{"formula": "O vacancy in Mo(110)/m-HfO2(010)/Mo(110) with Δn_O = +5.6 nm⁻²", "case": "interface 2, m-HfO2 side, 4.7 Å from the electrode's surface plane, site bonded to 3 Hf, 9.4×10¹³ /cm²", "xc": "LAK", "remark": "one site in one model", "formal charge state of the defect at the electrode's EF [e]": 1, "defect-induced gain in Bader electrons of the electrode": 0.40}